Simulation summary

a-InGaZnO₄ (low density, 5.53 g/cc), O atom (bonded to 1 In and 2 Ga; 1.73 Å from the defect) at interstitial H (charge -1; as a hydroxyl; nearest metals Ga at 2.6 Å, Ga at 2.7 Å, Zn at 2.8 Å, In at 2.9 Å and In at 3.0 Å) by HSE06 on r2SCAN geometries (remark: such values missed their lab check; a learned potential made the glass; metals trap two of the electrons, and in HSE06 such forms are almost never as stable as charge +1; includes a lasting rearrangement of the glass) → quadrupole coupling C_Q of ¹⁷O -4.57 MHz